Computed values

Rb4NaAgLi2Te4 (I-42m) | PBEsol (remark: doubtful) | orientationally averaged effective hole mass (harmonic average) 0.770 m₀
AgIn2AsSe2 (I-4m2) | PET-OMAD-S (machine-learned potential) | c44 24.22 GPa | Poisson's ratio (Voigt–Reuss–Hill average) 0.350 | longitudinal wave velocity of the polycrystalline aggregate 3.618 km s⁻¹ | transverse elastic wave velocity in the polycrystal 1.738 km s⁻¹ | Debye temperature from elastic constants 192.4 K